{"formula": "YBi2F11", "sg": "Ibam", "xc": "DFT (r2SCAN)", "zz component of the Y electric-field-gradient tensor in its principal axis system [×10²¹ V/m²]": 5.06, "electric field gradient asymmetry η at the yttrium nucleus": 0.11, "zz component of the Bi electric-field-gradient tensor in its principal axis system [×10²¹ V/m²]": 7.78, "electric field gradient asymmetry η at the bismuth nucleus": 0.43, "size of the Bi NMR quadrupolar coupling CQ [MHz]": 79.4, "maximum bismuth nuclear quadrupole resonance (NQR) frequency [MHz]": 13.0}
{"formula": "Nb2VPd", "sg": "P4/mmm", "xc": "DFT (r2SCAN)", "zz component of the Nb electric-field-gradient tensor in its principal axis system [×10²¹ V/m²]": 1.40, "electric field gradient asymmetry η at the niobium nucleus": 0.00, "size of the Nb NMR quadrupolar coupling CQ [MHz]": 10.9, "maximum niobium nuclear quadrupole resonance (NQR) frequency [MHz]": 1.81, "zz component of the V electric-field-gradient tensor in its principal axis system [×10²¹ V/m²]": 3.82, "electric field gradient asymmetry η at the vanadium nucleus": 0.00}
{"formula": "RhAg2Zn3", "sg": "Cmmm", "xc": "DFT (r2SCAN)", "zz component of the Rh electric-field-gradient tensor in its principal axis system [×10²¹ V/m²]": 4.03, "electric field gradient asymmetry η at the rhodium nucleus": 0.09}
{"formula": "Zr2Ni5Ir", "sg": "Pbam", "xc": "DFT (r2SCAN)", "zz component of the Zr electric-field-gradient tensor in its principal axis system [×10²¹ V/m²]": 0.98, "electric field gradient asymmetry η at the zirconium nucleus": 0.51, "size of the Zr NMR quadrupolar coupling CQ [MHz]": 4.19, "maximum zirconium nuclear quadrupole resonance (NQR) frequency [MHz]": 1.20}
{"formula": "BaNi12B6", "sg": "R-3m", "xc": "DFT (r2SCAN)", "zz component of the Ba electric-field-gradient tensor in its principal axis system [×10²¹ V/m²]": 6.10, "electric field gradient asymmetry η at the barium nucleus": 0.00, "size of the Ba NMR quadrupolar coupling CQ [MHz]": 34.8, "maximum barium nuclear quadrupole resonance (NQR) frequency [MHz]": 17.4, "zz component of the B electric-field-gradient tensor in its principal axis system [×10²¹ V/m²]": 0.68, "electric field gradient asymmetry η at the boron nucleus": 0.12}
{"formula": "SrAlGeH", "sg": "P3m1", "xc": "DFT (r2SCAN)", "zz component of the H electric-field-gradient tensor in its principal axis system [×10²¹ V/m²]": 0.46, "electric field gradient asymmetry η at the hydrogen nucleus": 0.00, "size of the H NMR quadrupolar coupling CQ [MHz]": 0.032, "maximum hydrogen nuclear quadrupole resonance (NQR) frequency [MHz]": 0.024}
{"formula": "Co3Ni2Rh", "sg": "Fddd", "xc": "DFT (r2SCAN)", "zz component of the Ni electric-field-gradient tensor in its principal axis system [×10²¹ V/m²]": -0.93, "electric field gradient asymmetry η at the nickel nucleus": 0.76, "size of the Ni NMR quadrupolar coupling CQ [MHz]": 3.63, "maximum nickel nuclear quadrupole resonance (NQR) frequency [MHz]": 1.98, "zz component of the Rh electric-field-gradient tensor in its principal axis system [×10²¹ V/m²]": -1.05, "electric field gradient asymmetry η at the rhodium nucleus": 0.29}
{"formula": "LaHfTaN3", "sg": "P2_1/m", "xc": "DFT (r2SCAN)", "zz component of the La electric-field-gradient tensor in its principal axis system [×10²¹ V/m²]": -9.54, "electric field gradient asymmetry η at the lanthanum nucleus": 0.54, "size of the La NMR quadrupolar coupling CQ [MHz]": 47.5, "maximum lanthanum nuclear quadrupole resonance (NQR) frequency [MHz]": 9.87, "zz component of the Hf electric-field-gradient tensor in its principal axis system [×10²¹ V/m²]": -9.64, "electric field gradient asymmetry η at the hafnium nucleus": 0.66}
{"formula": "RbTlCdCl6", "sg": "P312", "xc": "r²SCAN+rVV10", "zz component of the Rb electric-field-gradient tensor in its principal axis system [×10²¹ V/m²]": -1.87, "electric field gradient asymmetry η at the rubidium nucleus": 0.00, "size of the Rb NMR quadrupolar coupling CQ [MHz]": 6.05, "maximum rubidium nuclear quadrupole resonance (NQR) frequency [MHz]": 3.03, "zz component of the Tl electric-field-gradient tensor in its principal axis system [×10²¹ V/m²]": -0.30, "electric field gradient asymmetry η at the thallium nucleus": 0.00}
{"formula": "SrCa2Mg", "sg": "P4mm", "xc": "DFT (r2SCAN)", "zz component of the Sr electric-field-gradient tensor in its principal axis system [×10²¹ V/m²]": -1.33, "electric field gradient asymmetry η at the strontium nucleus": 0.00, "size of the Sr NMR quadrupolar coupling CQ [MHz]": 9.79, "maximum strontium nuclear quadrupole resonance (NQR) frequency [MHz]": 1.63, "zz component of the Mg electric-field-gradient tensor in its principal axis system [×10²¹ V/m²]": 0.03}
{"formula": "K3CaPu2O6", "sg": "C2/m", "xc": "r²SCAN+U", "zz component of the Ca electric-field-gradient tensor in its principal axis system [×10²¹ V/m²]": 2.95, "electric field gradient asymmetry η at the calcium nucleus": 0.20, "size of the Ca NMR quadrupolar coupling CQ [MHz]": 2.91, "maximum calcium nuclear quadrupole resonance (NQR) frequency [MHz]": 0.621}
{"formula": "Cs2NpI5Br", "sg": "I4mm", "xc": "r²SCAN+U", "zz component of the Cs electric-field-gradient tensor in its principal axis system [×10²¹ V/m²]": 0.76, "electric field gradient asymmetry η at the cesium nucleus": 0.01, "size of the Cs NMR quadrupolar coupling CQ [MHz]": 0.063, "maximum cesium nuclear quadrupole resonance (NQR) frequency [MHz]": 0.013, "zz component of the Br electric-field-gradient tensor in its principal axis system [×10²¹ V/m²]": 7.61, "electric field gradient asymmetry η at the bromine nucleus": 0.00}
{"formula": "KCuFe(PO4)2", "sg": "P2_1/c", "xc": "r²SCAN+U", "zz component of the K electric-field-gradient tensor in its principal axis system [×10²¹ V/m²]": 2.37, "electric field gradient asymmetry η at the potassium nucleus": 0.99, "size of the K NMR quadrupolar coupling CQ [MHz]": 3.46, "maximum potassium nuclear quadrupole resonance (NQR) frequency [MHz]": 1.99, "zz component of the Cu electric-field-gradient tensor in its principal axis system [×10²¹ V/m²]": -17.3, "electric field gradient asymmetry η at the copper nucleus": 0.73}
{"formula": "Ca2Pt3AlGe4", "sg": "P-4m2", "xc": "DFT (r2SCAN)", "zz component of the Ca electric-field-gradient tensor in its principal axis system [×10²¹ V/m²]": 1.41, "electric field gradient asymmetry η at the calcium nucleus": 0.10, "size of the Ca NMR quadrupolar coupling CQ [MHz]": 1.40, "maximum calcium nuclear quadrupole resonance (NQR) frequency [MHz]": 0.299, "zz component of the Al electric-field-gradient tensor in its principal axis system [×10²¹ V/m²]": -1.37, "electric field gradient asymmetry η at the aluminum nucleus": 0.00}
{"formula": "CsZnAlAs2", "sg": "Cmme", "xc": "r²SCAN+rVV10", "zz component of the Cs electric-field-gradient tensor in its principal axis system [×10²¹ V/m²]": -1.62, "electric field gradient asymmetry η at the cesium nucleus": 0.29, "size of the Cs NMR quadrupolar coupling CQ [MHz]": 0.135, "maximum cesium nuclear quadrupole resonance (NQR) frequency [MHz]": 0.029, "zz component of the Zn electric-field-gradient tensor in its principal axis system [×10²¹ V/m²]": -18.2, "electric field gradient asymmetry η at the zinc nucleus": 0.04}
{"formula": "Ca2YNbO6", "sg": "Pc", "xc": "DFT (r2SCAN)", "zz component of the Y electric-field-gradient tensor in its principal axis system [×10²¹ V/m²]": 9.98, "electric field gradient asymmetry η at the yttrium nucleus": 0.63, "zz component of the Nb electric-field-gradient tensor in its principal axis system [×10²¹ V/m²]": -3.86, "electric field gradient asymmetry η at the niobium nucleus": 0.68, "size of the Nb NMR quadrupolar coupling CQ [MHz]": 29.9, "maximum niobium nuclear quadrupole resonance (NQR) frequency [MHz]": 4.79}
{"formula": "Y3Ni2Au", "sg": "P4/mmm", "xc": "DFT (r2SCAN)", "zz component of the Ni electric-field-gradient tensor in its principal axis system [×10²¹ V/m²]": 0.04}
{"formula": "Na2HoBiS4", "sg": "P2/m", "xc": "DFT (r2SCAN)", "zz component of the Bi electric-field-gradient tensor in its principal axis system [×10²¹ V/m²]": 2.93, "electric field gradient asymmetry η at the bismuth nucleus": 0.27, "size of the Bi NMR quadrupolar coupling CQ [MHz]": 29.9, "maximum bismuth nuclear quadrupole resonance (NQR) frequency [MHz]": 4.95}
{"formula": "K2RhTe3O12", "sg": "R-3m", "xc": "DFT (r2SCAN)", "zz component of the Te electric-field-gradient tensor in its principal axis system [×10²¹ V/m²]": -19.9, "electric field gradient asymmetry η at the tellurium nucleus": 0.10}
{"formula": "Nb4AlSnC2", "sg": "P-6m2", "xc": "DFT (r2SCAN)", "zz component of the Al electric-field-gradient tensor in its principal axis system [×10²¹ V/m²]": -4.30, "electric field gradient asymmetry η at the aluminum nucleus": 0.00, "size of the Al NMR quadrupolar coupling CQ [MHz]": 15.3, "maximum aluminum nuclear quadrupole resonance (NQR) frequency [MHz]": 4.58, "zz component of the Sn electric-field-gradient tensor in its principal axis system [×10²¹ V/m²]": -25.7, "electric field gradient asymmetry η at the tin nucleus": 0.00}
{"formula": "Sc4CoCu2Zn", "sg": "R-3m", "xc": "DFT (r2SCAN)", "zz component of the Co electric-field-gradient tensor in its principal axis system [×10²¹ V/m²]": 1.20, "electric field gradient asymmetry η at the cobalt nucleus": 0.00, "size of the Co NMR quadrupolar coupling CQ [MHz]": 12.2, "maximum cobalt nuclear quadrupole resonance (NQR) frequency [MHz]": 2.60, "zz component of the Cu electric-field-gradient tensor in its principal axis system [×10²¹ V/m²]": -0.51, "electric field gradient asymmetry η at the copper nucleus": 0.00}
{"formula": "ordered K0.75Na0.25Se", "sg": "Immm", "xc": "r²SCAN+rVV10", "zz component of the Na electric-field-gradient tensor in its principal axis system [×10²¹ V/m²]": 2.07, "electric field gradient asymmetry η at the sodium nucleus": 0.14, "size of the Na NMR quadrupolar coupling CQ [MHz]": 5.20, "maximum sodium nuclear quadrupole resonance (NQR) frequency [MHz]": 2.61, "zz component of the Se electric-field-gradient tensor in its principal axis system [×10²¹ V/m²]": 62.3, "electric field gradient asymmetry η at the selenium nucleus": 0.04}
{"formula": "V2WFe", "sg": "Pmma", "xc": "DFT (r2SCAN)", "zz component of the W electric-field-gradient tensor in its principal axis system [×10²¹ V/m²]": -9.24, "electric field gradient asymmetry η at the tungsten nucleus": 0.15, "zz component of the Fe electric-field-gradient tensor in its principal axis system [×10²¹ V/m²]": 1.87, "electric field gradient asymmetry η at the iron nucleus": 0.15}
{"formula": "GdPaTe4", "sg": "Imm2", "xc": "r²SCAN+rVV10", "zz component of the Gd electric-field-gradient tensor in its principal axis system [×10²¹ V/m²]": 4.70, "electric field gradient asymmetry η at the gadolinium nucleus": 0.77, "size of the Gd NMR quadrupolar coupling CQ [MHz]": 144, "maximum gadolinium nuclear quadrupole resonance (NQR) frequency [MHz]": 78.9}
{"formula": "TlLuBeS3", "sg": "Cmcm", "xc": "DFT (r2SCAN)", "zz component of the Be electric-field-gradient tensor in its principal axis system [×10²¹ V/m²]": -0.35, "electric field gradient asymmetry η at the beryllium nucleus": 0.44, "size of the Be NMR quadrupolar coupling CQ [MHz]": 0.442, "maximum beryllium nuclear quadrupole resonance (NQR) frequency [MHz]": 0.228}
{"formula": "LaPd2Pt3", "sg": "P6/mmm", "xc": "DFT (r2SCAN)", "zz component of the La electric-field-gradient tensor in its principal axis system [×10²¹ V/m²]": 9.34, "electric field gradient asymmetry η at the lanthanum nucleus": 0.00, "size of the La NMR quadrupolar coupling CQ [MHz]": 46.5, "maximum lanthanum nuclear quadrupole resonance (NQR) frequency [MHz]": 9.97, "zz component of the Pd electric-field-gradient tensor in its principal axis system [×10²¹ V/m²]": -7.39, "electric field gradient asymmetry η at the palladium nucleus": 0.00}
{"formula": "ordered InSb0.5As0.5", "sg": "I-42d", "xc": "r²SCAN+rVV10", "zz component of the In electric-field-gradient tensor in its principal axis system [×10²¹ V/m²]": -0.91, "electric field gradient asymmetry η at the indium nucleus": 0.47, "size of the In NMR quadrupolar coupling CQ [MHz]": 16.9, "maximum indium nuclear quadrupole resonance (NQR) frequency [MHz]": 2.77, "zz component of the Sb electric-field-gradient tensor in its principal axis system [×10²¹ V/m²]": -1.33, "electric field gradient asymmetry η at the antimony nucleus": 0.00}
{"formula": "Ca3Pd4Ga4", "sg": "I-43m", "xc": "DFT (r2SCAN)", "zz component of the Ca electric-field-gradient tensor in its principal axis system [×10²¹ V/m²]": -5.52, "electric field gradient asymmetry η at the calcium nucleus": 0.00, "size of the Ca NMR quadrupolar coupling CQ [MHz]": 5.45, "maximum calcium nuclear quadrupole resonance (NQR) frequency [MHz]": 1.17, "zz component of the Pd electric-field-gradient tensor in its principal axis system [×10²¹ V/m²]": -1.51, "electric field gradient asymmetry η at the palladium nucleus": 0.00}
{"formula": "TlPaBr6", "sg": "C2/m", "xc": "r²SCAN+rVV10", "zz component of the Tl electric-field-gradient tensor in its principal axis system [×10²¹ V/m²]": -6.59, "electric field gradient asymmetry η at the thallium nucleus": 0.49, "zz component of the Pa electric-field-gradient tensor in its principal axis system [×10²¹ V/m²]": -3.18, "electric field gradient asymmetry η at the protactinium nucleus": 0.24}
{"formula": "Ca2Ag5Ga2", "sg": "P4/mmm", "xc": "DFT (r2SCAN)", "zz component of the Ga electric-field-gradient tensor in its principal axis system [×10²¹ V/m²]": 1.76, "electric field gradient asymmetry η at the gallium nucleus": 0.00, "size of the Ga NMR quadrupolar coupling CQ [MHz]": 7.28, "maximum gallium nuclear quadrupole resonance (NQR) frequency [MHz]": 3.64}
{"formula": "MnGe", "sg": "P6/mmm", "xc": "DFT (r2SCAN)", "zz component of the Mn electric-field-gradient tensor in its principal axis system [×10²¹ V/m²]": -6.65, "electric field gradient asymmetry η at the manganese nucleus": 0.80, "size of the Mn NMR quadrupolar coupling CQ [MHz]": 53.0, "maximum manganese nuclear quadrupole resonance (NQR) frequency [MHz]": 14.5}
{"formula": "Y4CuAl3", "sg": "P4/mmm", "xc": "DFT (r2SCAN)", "zz component of the Cu electric-field-gradient tensor in its principal axis system [×10²¹ V/m²]": -0.35, "electric field gradient asymmetry η at the copper nucleus": 0.00, "size of the Cu NMR quadrupolar coupling CQ [MHz]": 1.86, "maximum copper nuclear quadrupole resonance (NQR) frequency [MHz]": 0.929}